First-principles data

Task: estimate the r2SCAN+rVV10 result for the (211) surface of sulvanite Cu3VS4 [P-43m] (remark: may be polar).
Answer: surface energy 0.9 J/m2

Task: estimate the r2SCAN result for a (101)-oriented surface of HfPdAl [Amm2, no. 38].
Answer: surface energy 2.0 J/m2

Task: estimate the r2SCAN result for a (110)-oriented surface of V₅Pt [C2/m, no. 12].
Answer: surface energy 2.8 J/m2

Task: estimate the r2SCAN result for a (110)-oriented surface of BaLa₂Se₄ [I4̄2d, no. 122].
Answer: surface energy 0.6 J/m2

Task: estimate the r2SCAN result for a (101̄4)-oriented surface of Y₄Mg₃Tl [R3̄m, no. 166].
Answer: surface energy 1.1 J/m2

Q: What does r2SCAN give for the (21-31) surface of Ag6MnF12 [R-3]?
A: The surface energy is 0.3 J/m2.

Q: What does r2SCAN give for a (001)-oriented surface of Ba₂GaGe [Amm2, no. 38]?
A: The surface energy is 0.3 J/m2.

Task: estimate the r2SCAN result for a (102)-oriented surface of ZnBe₃Te₄ [I4̄2m, no. 121].
Answer: surface energy 0.4 J/m2

Task: estimate the r2SCAN result for a (311)-oriented surface of Th₂C [Fd3̄m, no. 227].
Answer: surface energy 1.1 J/m2

Task: estimate the r2SCAN result for a (303̄2)-oriented surface of LiMgAlH₆ [P321, no. 150].
Answer: surface energy 0.6 J/m2

Task: estimate the r2SCAN result for a (111)-oriented surface of Ti₂Co₃Pt₃ [Pmmm, no. 47].
Answer: surface energy 2.4 J/m2

Q: What does r2SCAN+rVV10 give for a (210)-oriented surface of orthorhombic SiSe₂ [Ibam, no. 72]?
A: The surface energy is 0.1 J/m2.

Task: estimate the r2SCAN+rVV10 result for the (010) surface of KHS3 [P21].
Answer: surface energy 0.2 J/m2

Task: estimate the r2SCAN+U result for a (010)-oriented surface of Li₄Fe₃Cr₃Sb₂O₁₆ [Cm, no. 8].
Answer: surface energy 1.4 J/m2

Q: What does r2SCAN give for the (211) surface of Ti3Nb2Mo [P21/m]?
A: The surface energy is 2.2 J/m2.

Q: What does r2SCAN give for the (103) surface of Y2Te3 [Fddd]?
A: The surface energy is 0.4 J/m2.

Task: estimate the r2SCAN result for a (010)-oriented surface of Mg₂Zn₃Sn₆ [Cmcm, no. 63] (remark: perhaps lowered by a distortion).
Answer: surface energy 0.6 J/m2

Q: What does r2SCAN+rVV10 give for a (102)-oriented surface of chalcopyrite-type ZnSiP₂?
A: The surface energy is 1.2 J/m2.

Q: What does r2SCAN give for a (110)-oriented surface of cubic pyrochlore Sc₂Ge₂O₇ (remark: may be polar)?
A: The surface energy is 1.7 J/m2.

Task: estimate the r2SCAN+rVV10 result for a (010)-oriented surface of LiSi₂N₃ [Cmc2₁, no. 36].
Answer: surface energy 2.3 J/m2

Q: What does r2SCAN give for a (001)-oriented surface of HgMoO₄ [C2/c, no. 15]?
A: The surface energy is 0.5 J/m2.

Q: What does r2SCAN give for a (311̄)-oriented surface of La₆FeTl₂ [C2/m, no. 12] (no spin) (remark: perhaps lowered by a distortion)?
A: The surface energy is 0.7 J/m2.

Q: What does r2SCAN+rVV10 give for a (001)-oriented surface of Hf₂ZrN₄ [Cmcm, no. 63]?
A: The surface energy is 1.9 J/m2.

Q: What does r2SCAN+rVV10 give for a (112̄0)-oriented surface of Cd₄ZnSe₅ [R3m, no. 160]?
A: The surface energy is 0.5 J/m2.